{"formula": "monoclinic Na2CdCl4", "sg": "C2/m", "xc": "PBEsol", "mean Na-site bond distance (CN = 7) [angstrom]": 2.915}
{"formula": "monoclinic NaSeO2F", "sg": "P21/m", "xc": "r²SCAN", "mean Na-site bond distance (CN = 7) [angstrom]": 2.484}